DFT results

InGa2Al3As6 (C222); r2SCAN; volume: 23.7 Å³ per atom
BaHgSe2 (112) surface (No. 140); the study of adsorption in HSE06 (starting from r²SCAN+rVV10's structures); adsorption energy of O by HSE06: 1.75 eV; adsorption energy of S by HSE06: 0.82 eV; adsorption energy of O less that of S by HSE06: 0.93 eV